Computed values

DFT-r2SCAN predicts that wadeite-type ZrRb2Si3O9 has a 2p orbital population per O atom (occupied states) of 5.1 and a DOS-weighted average of E − E_VBM over occupied O 2p states of -2.31 eV.
r²SCAN shifted to the HSE06 gap predicts that Rb4CuGe2O7 [P-1] has an E_onset (direct absorption, α = 1/μm) of 3.94 eV, a calculated blueshift of the absorption onset from the bandgap of 0.02 eV, an E_onset (direct absorption, α = 10/μm) of 5.40 eV, an α_dir(589 nm) of 0.00 per μm and a theoretical maximum power conversion efficiency of a 0.5 μm thick solar cell from direct absorption of 0.0 %.
r²SCAN shifted to the HSE06 gap predicts that IrLaLi2H8 [P-3] has a n_∞ of 2.23, an electronic contribution to the dielectric constant of 4.97, a refractive index at 589 nm of 2.34, a long-wavelength Δn of 0.085, a Δn(589 nm) of 0.075 and an Abbe value of 14.
DFT-r2SCAN predicts that PtBaGeO6 [P312] has a 4p orbital population per Ge atom (occupied states) of 0.9, a DOS-weighted average of E − E_VBM over occupied Ge 4p states of -4.75 eV, a 2p orbital population per O atom (occupied states) of 4.9 and a DOS-weighted average of E − E_VBM over occupied O 2p states of -2.97 eV.
DFT-r2SCAN gives Pd2AsO6 [P42/mnm] an ε_1 at 633 nm of 3.7 and a dielectric loss factor ε″ at 633 nm wavelength of 4.1.
DFT-r2SCAN predicts that Bi2Ba2O7 [Imma] has an elastic shear modulus of 56.7 GPa, a Young modulus of 146 GPa, a Poisson coefficient of 0.28, a mass per unit volume of 7.39 g/cm3, a bulk modulus under hydrostatic loading of 112 GPa and a universal elastic anisotropy (A_U) of 0.26.
r²SCAN+SOC gives bismuth tungstate [Aea2] a spin-orbit-induced spin splitting in the valence band of 2 meV, a CB spin splitting of 170 meV and a coefficient α of the linear-in-k spin splitting in the conduction band of 0.62 eV Å.
DFT-r2SCAN gives Mn12Hf2P7 [P-6] a heat of formation of -0.7 eV/atom.
r²SCAN+rVV10 predicts that Au2AgGeSe4 [I222] has a ⟨q_Bader⟩(Ag) of 0.36 e, a ⟨q_Bader⟩(Au) of 0.07 e, a ⟨q_Bader⟩(Ge) of 0.99 e and a ⟨q_Bader⟩(Se) of -0.37 e.
DFT-r2SCAN gives PtPdMg4 [C2/m] an energy width ΔE of the hyperbolic window of 0.00 eV and a mean imaginary part of the interband dielectric function from 800 to 2500 nm of 24.
r²SCAN+rVV10 predicts that Sb4As2Se3 [C2/m] has a C44 of 16.5 GPa, a C55 of 25.2 GPa, a C66 of 36.5 GPa, a C15 of 12.0 GPa, a C25 of -1.5 GPa and a C35 of 30.2 GPa.
r²SCAN+U predicts that krausite (KFe(SO4)2·H2O) has an E(VB) − E(VB−1) in the spin channel of the valence-band maximum of 0.00 eV.
r²SCAN+rVV10 gives Li3TeSe3Cl [R3m] a Se-site V_zz of 52.6 ×10²¹ V/m², an electric field gradient asymmetry η at the selenium nucleus of 0.02, a Cl-site V_zz of -2.25 ×10²¹ V/m², an electric field gradient asymmetry η at the chlorine nucleus of 0.00, a magnitude of the Cl quadrupole coupling constant of 4.44 MHz and a highest Cl NQR frequency of 2.22 MHz.
DFT-r2SCAN gives ZnCo14Fe [Amm2] a saturation magnetic polarisation J_s of 1.84 T and a DOS spin polarization at E_F of -66 %.
DFT-r2SCAN gives RhNiMn6 [P4/mmm] an interband part of Im ε(ω) at a photon energy of 3 eV of 18 and an interband part of Im ε(ω) at a photon energy of 5 eV of 8.1.
DFT-r2SCAN gives AuPdY2 [P4/mmm] a DOS(E_F) of 0.67 per eV per atom.
DFT-r2SCAN gives SrRh2H7 [Cmmm] an energy width ΔE of the hyperbolic window of 1.76 eV and a mean imaginary part of the interband dielectric function from 800 to 2500 nm of 6.1.
DFT-r2SCAN gives BaSrPd2P2 [P-3m1] a DOS(E_F) of 0.50 per eV per atom.
DFT-r2SCAN gives Co3V2Si [P63/mmc] a V-site V_zz of -0.85 ×10²¹ V/m², an electric field gradient asymmetry η at the vanadium nucleus of 0.00, a magnitude of the V quadrupole coupling constant of 1.07 MHz, a highest V NQR frequency of 0.230 MHz, a Co-site V_zz of 4.95 ×10²¹ V/m² and an electric field gradient asymmetry η at the cobalt nucleus of 0.41.
DFT-r2SCAN predicts that Fe3GeC [C2/c] has a DOS(E_F) of 0.22 per eV per atom.
r²SCAN+U gives LiFeSeO4Cl [P21/m] an electron density-of-states effective mass of 0.68 m_e, an effective density of states at the conduction band edge at 300 K of 1.4e+19 cm^-3, an energy separation to the next conduction band of the same spin of 0.43 eV, a hole density-of-states effective mass of 23 m_e, an effective density of states in the valence band at 300 K of 2.8e+21 cm^-3 and an E(VB) − E(VB−1) in the spin channel of the valence-band maximum of 0.00 eV.
DFT-r2SCAN predicts that Ga4CuY [Cmcm] (remark: metallic, and in good metals electrons carry most of the heat) has a ratio of bulk to shear moduli (K/G) of 2.52, a speed of sound (longitudinal) of 4.38 km s⁻¹, a transverse wave speed c_T of 2.23 km s⁻¹, a mean sound velocity v_m of 2.50 km s⁻¹, a Debye temperature T_D of 288 K and a κ_ph,min of 0.73 W m⁻¹ K⁻¹.
r²SCAN+rVV10 shifted to the HSE06 gap predicts that CuInGeSe4 [I-4] has a calculated blueshift of the absorption onset from the bandgap of 0.03 eV, an E_onset (direct absorption, α = 10/μm) of 2.49 eV, an α_dir(589 nm) of 4.3 per μm and a theoretical maximum power conversion efficiency of a 0.5 μm thick solar cell from direct absorption of 26.6 %.
DFT-r2SCAN gives Zn2PdSrSi [Imm2] a ⟨q_Bader⟩(Sr) of 1.39 e, a ⟨q_Bader⟩(Pd) of -0.83 e, a ⟨q_Bader⟩(Zn) of -0.10 e and a ⟨q_Bader⟩(Si) of -0.35 e.